moly disilicide (MoSi2) (I4/mmm), freestanding [110]-oriented nanowire, 1.26 nm in diameter,, 42 atoms per repeat, as Mo14Si28; r2SCAN meta-GGA; broken-bond fraction of the ideal bulk-truncated structure (bulk bonds ≤ 3.13 Å): 20 %; share of atoms with fewer nearest neighbours than in the bulk (ideal cut): 64 %
polar Pca2_1 Hf0.5Zr0.5O2(111) slab between the N faces of two WN(0001) electrodes shorted together, 6 cation planes thick, ordered alloy, NiAs-type WN strained to fit the film, abrupt single-domain model, polarization counted from cubic fluorite; RPBE on r2SCAN+rVV10 geometries (remark: the same calculation in r2SCAN+rVV10 missed its lab check; an electrode reconstructed; includes any change in the interface's bonding); electron barrier with polarization pointing away from the electrode minus that with it pointing toward the electrode: -0.56 eV